Computed values

Calculations on BiRhRuO₆ (P3̄1m) with r2SCAN+rVV10 (remark: the magnetic order is undecided) yield a maximum local magnetic moment of 1.28 μB, a saturation magnetization of 0.10 T, an absolute spin polarisation at the Fermi level of 99 % and an E(lowest non-FM order) − E(FM) of -81 meV per magnetic atom.
With r2SCAN, we obtain for BaCu₄N₂ (P1̄) a maximum local magnetic moment of 0.22 μB, a saturation magnetization of 0.00 T, an absolute spin polarisation at the Fermi level of 0.00 % and an E(lowest non-FM order) − E(FM) of -57 meV per magnetic atom.
With r2SCAN+U, we obtain for Cu3VO5 (P2/m) a maximum local magnetic moment of 0.89 μB, a saturation magnetization of 0.00 T and an absolute spin polarisation at the Fermi level of 0.00 %.
With HSE06, we obtain for Ca₂RuO₅ (P2₁2₁2₁) a maximum local magnetic moment of 0.95 μB, a saturation magnetization of 0.00 T and an E(lowest non-FM order) − E(FM) of -2 meV per magnetic atom.